Compound; Space group; Case; Functional; Remark; Formation enthalpy [eV]
Zn3CdS2Te2; Pm, No. 6; neutral Zn on the S site (Zn_S) (next to 1 Cd and 3 Zn), pure-element reservoirs, 32-atom supercell; HSE06; doubtful: it includes the strain energy of another functional's geometry; 4.14
InGa7Te2Se6; P3m1; neutral In interstitial, 48-atom cell, from the pure elements; MACE-MPA-0+D3(BJ) (machine-learned potential); -; 0.88
NbTi4HfN6; P4mm, No. 99; neutral Nb on the Ti site (Nb_Ti) (site 1 of 4), pure-element reservoirs, 48-atom supercell; rev-vdW-DF2; doubtful: it includes the strain energy of another functional's geometry; 1.34
In3CuCa3Si2; P31m, No. 157; neutral Si on the In site (Si_In), pure-element reservoirs, 27-atom supercell; r2SCAN; -; 0.73
AuAgIn4; P4/mmm; neutral Au-on-In antisite, 24-atom cell, from the pure elements; r²SCAN+SOC; doubtful: it includes the strain energy of another functional's geometry; 0.42
Pd5Fe3; Cmmm, No. 65; neutral vacancy on the Fe sublattice (V_Fe) (next to 4 Fe and 8 Pd), Pd-rich environment, 32 atoms per supercell; r2SCAN; -; 0.83
In8TeS2Se5; P3m1, No. 156; neutral vacancy on the In sublattice (V_In) (site 7 of 8), pure-element reservoirs, 48-atom supercell; rVV10; -; 2.52
Sn2Cu2Au3Ag; Pm, No. 6; neutral Au on the Cu site (Au_Cu) (next to 2 Ag, 3 Au, 2 Cu and 3 Sn), pure-element reservoirs, 32-atom supercell; r2SCAN; -; -0.16
La5Si2Sb; Fmmm, No. 69; neutral vacancy on the La sublattice (V_La) (site 1 of 3), pure-element reservoirs, 32-atom supercell; PBEsol; -; 0.93
NbIr7; Fm-3m; neutral Ir vacancy (next to 10 Ir and 2 Nb), 32-atom cell, Nb-rich; HSE06; doubtful: it includes the strain energy of another functional's geometry; 2.40
Ga2ZnCoSc4; R-3m, No. 166; neutral Ga on the Sc site (Ga_Sc) (14-fold site), pure-element reservoirs, 32-atom supercell; r2SCAN; -; 1.25
Al3GaMg2O8; R3m, No. 160; neutral Al on the Mg site (Al_Mg) (6-fold site), pure-element reservoirs, 56-atom supercell; PBEsol; -; 0.58
Ge7S2Se2Te3; Cm, No. 8; neutral Ge interstitial (Ge_i), pure-element reservoirs, 56-atom supercell; LDA; -; 1.89
InNiZrLi; F-43m, No. 216; neutral vacancy on the Zr sublattice (V_Zr), pure-element reservoirs, 32-atom supercell; MACE-MPA-0+D3(BJ) (machine-learned potential); -; 1.93
Mn2Ca2O2SSe; P1, No. 1; neutral vacancy on the Mn sublattice (V_Mn) (9-fold site), pure-element reservoirs, 32-atom supercell; PBEsol; doubtful: it relaxed to a cell whose proportions differ from the given one's by over 8%; 2.01
TiZr2Ge2; P4/mbm, No. 127; neutral vacancy on the Ti sublattice (V_Ti), pure-element reservoirs, 30-atom supercell; PBEsol; -; 2.59